- Si(OSiH3)2(SiH3)-H + H2SO5 reaction in water oxidizing the Si-H bond (cluster model of silicon's native oxide), 3 extra waters included explicitly, relative to the preassociated etchant at 1 M, multistep oxidation path: LC-ωPBE-D3(BJ)/SMD//B3LYP-D4 (remark: this method missed its lab check; the change with temperature is unreliable) log10(k_Eyring/s⁻¹) per bond at 80 °C with 1 mol/L pre-associated etchant -7.9, log10(k_Eyring/s⁻¹) per bond at 130 °C with 1 mol/L pre-associated etchant -6.7
- the aqueous cleavage of the Si-O bond of SiF3-OSiH3 (a cluster model of SiO2) by HF, 1 further explicit water, etchant at 1 mol/L, associative path: PBE0-D3(BJ)/SMD//B3LYP-D4 (remark: this method missed its lab check; the change with temperature is unreliable) lg(k/s⁻¹) per bond from Eyring theory at 80 °C and c(etchant) = 1 mol/L 1.9
- rupture of the Si–N linkage of Si(NH2)3–NH2 (a molecular model of silicon nitride) on reaction with the F⁻ ion in water, 2 extra explicit H2O, [etchant] = 1 M, associative pathway: LC-ωPBE-D3(BJ)/SMD//B3LYP-D4 (remark: this method missed its lab check; the change with temperature is unreliable; ωB97M-V's Si-N barriers are far below those from measured etch rates) lg(k/s⁻¹) per bond from Eyring theory at 80 °C and c(etchant) = 1 mol/L 0.4
- H3O⁺-assisted cleavage of the Si-Si bond in the silicon model cluster SiH2F-SiH3 by HF in water, 3 additional explicit water molecules, 1 M preassociated etchant, associative pathway: PBE0-D3(BJ)/SMD//B3LYP-D4 (remark: this method missed its lab check; the change with temperature is unreliable) log10(k_Eyring/s⁻¹) per bond at 80 °C with 1 mol/L pre-associated etchant -6.3
- hydrolysis of the Sc–O bond in the Sc2O3 cluster model Sc(OH)2(H2O)-OSc(OH)2(H2O) by H2O in aqueous solution, 3 extra explicit H2O, pure water, hydrolysis reaction: r2SCAN-D4/SMD//B3LYP-D4 (remark: this method missed its lab check; the change with temperature is unreliable; the metal has fewer neighbors than in many solids, so may react far more easily than its film; the metal may hold too few waters; ωB97M-V's barriers on metals are below measured ones; forms with a further bridge, which can be much lower, were left out) log₁₀(k_TST/s⁻¹) per bond (pure H₂O, 80 °C) 8.2, log₁₀(k_TST/s⁻¹) per bond (pure H₂O, 160 °C) 8.9
- OH⁻-mediated In–As bond scission in the InAs model cluster In(OH)2(H2O)-AsH2 in water, no additional explicit waters, 1 M etchant, hydrolysis path: r2SCAN-D4/SMD//B3LYP-D4 (remark: this method missed its lab check; the change with temperature is unreliable; the metal has fewer neighbors than in many solids, so may react far more easily than its film; the metal may hold too few waters; with so few waters the barrier may be far off; ωB97M-V's barriers on metals are below measured ones) lg(k/s⁻¹) per bond from Eyring theory at 80 °C and c(etchant) = 1 mol/L -2.2
- OH⁻-mediated In–P bond scission in the InP model cluster In(OH)2(H2O)-PH2 in water, no additional explicit waters, 1 M etchant, hydrolysis path: ωB97M-V/C-PCM//B3LYP-D4 (remark: this method missed its lab check; the change with temperature is unreliable; the metal has fewer neighbors than in many solids, so may react far more easily than its film; the metal may hold too few waters; with so few waters the barrier may be far off; ωB97M-V's barriers on metals are below measured ones) lg(k/s⁻¹) per bond from Eyring theory at 80 °C and c(etchant) = 1 mol/L -3.5
- aqueous-phase Si–O bond cleavage of Si(NH2)2(OH)–OSiH3 (silicon oxynitride cluster) by OH⁻ in the presence of N(CH3)4⁺, 3 additional explicit water molecules, 1 M preassociated etchant, associative pathway: PBE0-D3(BJ)/SMD//B3LYP-D4 (remark: this method missed its lab check; the change with temperature is unreliable) log10(k_Eyring/s⁻¹) per bond at 80 °C with 1 mol/L pre-associated etchant 4.3
- cleavage of the Cd–Se bond by H3PO4 in water for the Cd(OH)(H2O)2-SeH cluster model of CdSe, 3 additional explicit water molecules, 1 M etchant, direct pathway without adduct formation: r2SCAN-D4/SMD//B3LYP-D4 (remark: this method missed its lab check; the change with temperature is unreliable; the metal has fewer neighbors than in many solids, so may react far more easily than its film; the metal may hold too few waters; ωB97M-V's barriers on metals are below measured ones) lg(k/s⁻¹) per bond from Eyring theory at 80 °C and c(etchant) = 1 mol/L 5.8, lg(k/s⁻¹) per bond from Eyring theory at 160 °C and c(etchant) = 1 mol/L 7.4
- Si–Si oxidation by HO2⁻(aq) in silicon modeled as the Si(OH)3-Si(SiH3)3 cluster, 3 more waters included explicitly, 1 mol dm⁻³ etchant, oxidation proceeds stepwise: ωB97M-V/C-PCM//B3LYP-D4 (remark: this method missed its lab check; the change with temperature is unreliable) lg(k/s⁻¹) per bond from Eyring theory at 80 °C and c(etchant) = 1 mol/L 6.8
- Si-Si bond rupture of Si(OH)F-Si under attack by HF2⁻ (with NH4⁺) in aqueous solution, on an edge of a ten-atom cage of silicon with H caps, as on a (100) face (cluster model), 3 additional explicit water molecules, 1 M preassociated etchant, associative pathway: PBE0-D3(BJ)/SMD//B3LYP-D4 (remark: this method missed its lab check; the change with temperature is unreliable) log10(k_Eyring/s⁻¹) per bond at 80 °C with 1 mol/L pre-associated etchant 4.3
- wet-chemical oxidation by aqueous ClO⁻ of the Si-Si bond of SiF2-Si on a Si(100)-like edge of a 10-atom Si cage cluster passivated with H, 3 additional explicit water molecules, 1 M etchant, single-step oxidation: ωB97M-V/C-PCM//B3LYP-D4 (remark: this method missed its lab check; the change with temperature is unreliable; rough, as its top isn't a saddle; only the oxidant's O transfer was searched, and its Cl transfer may be much faster) lg(k/s⁻¹) per bond from Eyring theory at 80 °C and c(etchant) = 1 mol/L 5.6
- Si-Br bond scission by HF in the halogen-etched Si model cluster Si(SiH3)3-Br in water, microsolvated with 1 extra H2O, 1 mol·L⁻¹ etchant, associative (via adduct): LC-ωPBE-D3(BJ)/SMD//B3LYP-D4 (remark: this method missed its lab check; the change with temperature is unreliable) lg(k/s⁻¹) per bond from Eyring theory at 80 °C and c(etchant) = 1 mol/L 5.5
- OH⁻-mediated Ga–As bond scission in the GaAs model cluster Ga(OH)2(H2O)-AsH2 in water, no additional explicit waters, 1 M etchant, hydrolysis path: LC-ωPBE-D3(BJ)/SMD//B3LYP-D4 (remark: this method missed its lab check; the change with temperature is unreliable; the metal has fewer neighbors than in many solids, so may react far more easily than its film; the metal may hold too few waters; with so few waters the barrier may be far off; ωB97M-V's barriers on metals are below measured ones) lg(k/s⁻¹) per bond from Eyring theory at 80 °C and c(etchant) = 1 mol/L -2.4
- the aqueous cleavage of the Si-O bond of Si(OSiH3)(OH)2-OSiH3 (a cluster model of SiO2) by water, 6 further explicit waters, in pure water, associative path: LC-ωPBE-D3(BJ)/SMD//B3LYP-D4 (remark: this method missed its lab check; the change with temperature is unreliable) log₁₀(k_TST/s⁻¹) per bond (pure H₂O, 80 °C) 0.1, log₁₀(k_TST/s⁻¹) per bond (pure H₂O, 160 °C) 0.4
- the aqueous cleavage of the Si-N bond of SiF3-NHSi(NH2)3 (a cluster model of silicon nitride) by HF with H3O⁺, 3 further explicit waters, etchant at 1 mol/L, its parts already together, associative path: LC-ωPBE-D3(BJ)/SMD//B3LYP-D4 (remark: this method missed its lab check; the change with temperature is unreliable; ωB97M-V's Si-N barriers are far below those from measured etch rates) log10(k_Eyring/s⁻¹) per bond at 80 °C with 1 mol/L pre-associated etchant 6.9
- hydrolysis of the Si–O bond in the SiO2 cluster model Si(OH)F2-OSiH3 by H2O in aqueous solution, 2 additional explicit water molecules, pure water, associative mechanism: DLPNO-CCSD(T)/CBS//B3LYP-D4 plus ωB97M-V/SMD solvation (remark: this method missed its lab check; the change with temperature is unreliable) log₁₀(k_TST/s⁻¹) per bond (pure H₂O, 80 °C) 2.4, log₁₀(k_TST/s⁻¹) per bond (pure H₂O, 160 °C) 2.9
- Si-Cl bond scission by HF in the halogen-etched Si model cluster Si(SiH3)3-Cl in water, no extra explicit H2O, [etchant] = 1 M, direct route, no adduct: DLPNO-CCSD(T)/CBS//B3LYP-D4 plus ωB97M-V/SMD solvation (remark: this method missed its lab check; the change with temperature is unreliable) lg(k/s⁻¹) per bond from Eyring theory at 80 °C and c(etchant) = 1 mol/L -12.8
- the aqueous cleavage of the Si-H bond of SiH-H on an edge of a ten-atom cage cut from silicon and capped with H, as on a (100) face (a cluster model of silicon) by HF2⁻ with NH4⁺, 3 further explicit waters, etchant at 1 mol/L, its parts already together, associative path: LC-ωPBE-D3(BJ)/SMD//B3LYP-D4 (remark: this method missed its lab check; the change with temperature is unreliable) log10(k_Eyring/s⁻¹) per bond at 80 °C with 1 mol/L pre-associated etchant -1.7
- HF2⁻-mediated Ga–N bond scission in the GaN model cluster GaF2(H2O)-NHGa(OH)2(H2O) in water, pathway with the entering group first bound to the metal, at 1 M etchant with 3 more explicit waters: LC-ωPBE-D3(BJ)/SMD//B3LYP-D4 (remark: this method missed its lab check; the change with temperature is unreliable; rough, as its top isn't a saddle; the metal has fewer neighbors than in many solids, so may react far more easily than its film; the metal may hold too few waters; ωB97M-V's barriers on metals are below measured ones; forms with a further bridge, which can be much lower, were left out) lg(k/s⁻¹) per bond from Eyring theory at 80 °C and c(etchant) = 1 mol/L 4.0
- Ge-Ge scission by NH2O⁻(aq) (Ge model cluster: GeH(GeH3)2-GeH3), 3 additional explicit water molecules, 1 M etchant, direct pathway without adduct formation: ωB97M-V/C-PCM//B3LYP-D4 (remark: this method missed its lab check; the change with temperature is unreliable; ωB97M-V's barriers for Ge and SiGe are far above those from measured etch rates) lg(k/s⁻¹) per bond from Eyring theory at 80 °C and c(etchant) = 1 mol/L -7.5
- acid hydrolysis of the V–O bond in the V2O5 cluster model VO(OH)2-OVO(OH)2 by aqueous H3O⁺, 3 extra explicit H2O, [etchant] = 1 M, hydrolysis pathway: PBE0-D3(BJ)/SMD//B3LYP-D4 (remark: this method missed its lab check; the change with temperature is unreliable; the metal has fewer neighbors than in many solids, so may react far more easily than its film; the metal may hold too few waters; ωB97M-V's barriers on metals are below measured ones; forms with a further bridge, which can be much lower, were left out) lg(k/s⁻¹) per bond from Eyring theory at 80 °C and c(etchant) = 1 mol/L -0.4, lg(k/s⁻¹) per bond from Eyring theory at 160 °C and c(etchant) = 1 mol/L 0.0
- the aqueous oxidation of the Si-Si bond of SiH(SiH3)2-SiH3 (a cluster model of silicon) by HO2⁻, 1 further explicit water, etchant at 1 mol/L, multistep oxidation: PBE0-D3(BJ)/SMD//B3LYP-D4 (remark: this method missed its lab check; the change with temperature is unreliable; with so few waters the barrier may be far off) lg(k/s⁻¹) per bond from Eyring theory at 80 °C and c(etchant) = 1 mol/L 6.4
- aqueous cleavage of the Si-O bond of Si(OH)-O at a corner of the cube Si8O12, whose other corners bear H (a cluster model of SiO2) by F⁻, 3 extra explicit H2O, [etchant] = 1 M, associative pathway: ωB97M-V/C-PCM//B3LYP-D4 (remark: this method missed its lab check; the change with temperature is unreliable) lg(k/s⁻¹) per bond from Eyring theory at 80 °C and c(etchant) = 1 mol/L 2.5